Within HSE06 ΔSCF on r2SCAN+rVV10 geometries, a C atom (bonded to 3 H and N; one of 6 alike) of intact adsorbed ZrCp(NMe2)3 on clean GaAs(110) surface (surface concentration Γ = 0.74 nm⁻²) (remark: not checked against measurements) is found to have a core-level C 1s binding-energy shift (relative to C bonded to 3 H and N in gaseous ZrCp(NMe2)3) of -0.22 eV.

Fe on Ga's site next to a vacancy of N in wurtzite GaN [P63mc] (in its lowest form at each charge) was studied in HSE06 (remark: not checked against measurements), where its change in formation energy at a hydrostatic volume change of -1.5% (charge 0) equals -40 meV, its change in formation energy at a hydrostatic volume change of +1.5% (charge 0) equals 22 meV, its change in formation energy at -2% biaxial strain in the (001) plane (charge 0) equals -91 meV, its change in formation energy at +2% biaxial strain in the (001) plane (charge 0) equals -39 meV, its change in formation energy at -1% strain under uniaxial stress along [100] in the most favourable orientation (charge 0) equals -10 meV and its change in formation energy at +1% strain under uniaxial stress along [100] in the most favourable orientation (charge 0) equals -2 meV.

Within PBEsol, Pd diffusion along the (10-11)[1-210] symmetric tilt grain boundary in hcp Ru (remark: the same calculation in r2SCAN missed its lab check) is found to have an activation energy including any defect formation (along [1-210]) of 3.94 eV, an activation energy including any defect formation (along [10-1-2]) of 4.59 eV, an activation energy in the easiest direction minus the bulk's of -1.35 eV and an activation energy in the easiest direction minus the bulk's, plus the segregation energy of -1.47 eV.

Within HISS, C on Si's site near the interface of nitrided SiO2 on the polar faces of 4H-SiC (defect 2.7 Å deep in amorphous SiO$_{2}$ from interface no. 2, nitridated SiO$_{2}$ on the C face of (000$\bar{1}$) 4H-SiC, at a site bound to 4 O) (remark: one site in one model; shallow levels aren't counted) is found to have a stable charge across the gap of 4H-SiC of 0.00 e.

Within HSE06 (relaxed in HSE06), an interstitial H2O (molecular or as 2 OH) in a-In-Ga-Zn-O with In:Ga:Zn = 1:4:1 (at a site beside a void where it rests at charge 0 as two hydroxyls, with O bonded to Zn at 2.01 Å, Zn at 2.08 Å, In at 2.17 Å, and O bonded to Ga at 1.98 Å, Ga at 1.98 Å) (remark: a learned potential made the glass; not checked against measurements, and a related check on crystals missed; one site in one model) is found to have an energy as two hydroxyls less that as the whole molecule of -0.11 eV.

Within r2SCAN, an O atom (neighbours Ga at 1.90 Å (which has 4 O), In at 2.05 Å (5 O), In at 2.16 Å (5 O); 2.36 Å from the defect) at interstitial H (charge -1; as H on metal; nearest metals Ga at 1.7 Å, In at 1.9 Å, Ga at 2.9 Å, Ga at 3.0 Å and In at 3.5 Å) in non-crystalline In-Ga oxide of metal composition In:Ga = 1:1 (remark: such values missed their lab check; a learned potential made the glass; usually not the lowest form at this charge) is found to have a quadrupole coupling C_Q of ¹⁷O of 4.71 MHz and a field-gradient asymmetry η of 0.24.

The reaction WF6 → WF5* + F* (dissociative adsorption) on monolayer MoS2, with one top S in 16 missing (1.40 nm² cell) was studied in HSE06-D3(BJ)//r2SCAN+rVV10 (remark: not checked against measurements), where its adsorption energy before reaction (negative if bound) equals -0.51 eV and its reaction energy (from the separated reactants to the product) equals -0.19 eV.

Within r2SCAN on HSE06 geometries, a hafnium–hafnium defect pair (Hf$_{Al}$–Hf$_{Al}$) in 2H-AlN (charge -1, spin 1/2, about Cs symmetry, nucleus: Al with 4 N at 1.77 to 1.90 Å, 3.32 Å from the atom with the most spin) is found to have a quadrupole coupling eQVzz/h of ²⁷Al of -4.84 MHz and a net spin on the atom (in its Voronoi cell) of 0.011 electrons.

A Si atom (bonded to 1 H at 1.47 Å, 2 O at 1.62 to 1.76 Å and 1 Si at 2.31 Å; bonded to the added H; 0.2 Å into the Si0.75Ge0.25 from the interface) at interstitial H (charge +1; 0.4 Å into the amorphous SiO2 from the interface) in a stack of SiO2 on Si0.75Ge0.25(001) strained to Si was studied in PBEsol ΔSCF on HSE06 geometries (remark: atoms' shifts narrowly missed their lab check; one small model of the interface; the alloy is an ordered stand-in; includes a wider rearrangement of the stack; the frozen core made Si's shifts 12% too large in test molecules), where its core-level Si 2p binding-energy shift (relative to the mean line inside the Si0.75Ge0.25 without the defect) equals 2.44 eV, its initial-state part of the Si 2p shift (relative to the mean line inside the Si0.75Ge0.25 without the defect) equals 1.42 eV and its final-state (screening) part of the Si 2p shift (relative to the mean line inside the Si0.75Ge0.25 without the defect) equals 1.02 eV.

B on Si's site next to Ti on Hf's site in HfSiO4 [I41/amd] (in its lowest form at each charge) was studied in HSE06 (remark: the pair may not be bound; the supercell may bias an open shell's anisotropy; not checked against measurements), where its lowest principal value of the elastic dipole (positive if it expands the crystal) (charge -3, Fermi level at the valence band top) equals 0.7 eV, its middle principal value of the elastic dipole (positive if it expands the crystal) (charge -3, Fermi level at the valence band top) equals 1.7 eV and its highest principal value of the elastic dipole (positive if it expands the crystal) (charge -3, Fermi level at the valence band top) equals 6.1 eV.

Within PBEsol ΔSCF on r2SCAN+rVV10 geometries, a surface Al atom (bonded to 5 O; 1.4 Å below the adsorbate-free surface's top heavy atom) beside intact adsorbed NbCl5 on hydroxylated α-Al$_{2}$O$_{3}$(0001) termination with 15.3 μ-OH/nm² (surface concentration Γ = 0.73 nm⁻²) (remark: its lab check passed, but had no case like this; its calibration, in a metal, may not carry over; a bond of the surface opens) is found to have a core-level Al 2p3/2 binding energy (from the vacuum level of the adsorbate-free surface, calibrated to one measured line) of 77.72 eV.

The band of the Ir-C stretch of CH3 bonded to Al and Ir (one mode per cell) at the reacting site before the step Cl* + AlMe2* → AlMe2Cl (earlier: AlMe2Cl monomer dissociates at its bond to Cl) on pristine Ir(111) (lateral cell size 1.0 nm²) was studied in r2SCAN+rVV10 (remark: not checked against measurements), where its infrared intensity (per cell, field normal to the surface) equals 0.7 km/mol.